Simulation summary

The reaction O-Hf(C5H5)(NMe2)2* + O → O-HfO(C5H5)(NMe2)* + NMe2 (ligand's substitution by a radical; following O-H* + HfCp(NMe2)3 → O-Hf(C5H5)(NMe2)2* + HNMe2; the grafted Hf is bonded to two O of the surface) on hydroxylated (-111) surface of monoclinic HfO2, bearing 2.3 terminal and 2.3 bridging OH groups per square nanometre (lateral cell area of 1.31 nm²) was studied in r²SCAN+rVV10 (remark: other bonds change too), where its zero-point correction to the reaction energy (from the separated reactants to the separated products) equals -0.09 eV.